Computed values

Compound & Symmetry & Functional & Remark & Result \\
\hline
Ca7Fe2O10 & P-1 & r2SCAN+U & - & ΔE$_f$ -2.82 eV atom⁻¹ \\
ScRhPt2 & P4/mmm & r²SCAN & - & compression modulus 216 GPa \\
PtPrSi & I4$_1$md & GGA-PBE & - & ΔE$_f$ -1.11 eV atom⁻¹ \\
KSc2F7 & Cmmm & r²SCAN & - & crystal density 3.40 g/cm³; atomization energy per atom 5.53 eV atom⁻¹ \\
BaCo3O6 & R-3 & r2SCAN+U & - & theoretical band gap 1.75 eV \\
Dy3GaO6 & Cmc21 & GGA-PBE & 4f moments left out & net magnetization 0.00 μB/atom \\
AsPS$_4$ & Cc & r²SCAN & - & theoretical band gap 2.79 eV \\
LiCr(CN2)2 & C2/c & GGA-PBE & - & maximum local moment m$_{max}$ 2.38 μB; saturation magnetization 0.00 T; magnetic energy difference ΔE = E$_{other}$ − E$_{FM}$ (lowest-energy other order) -22 meV per magnetic atom \\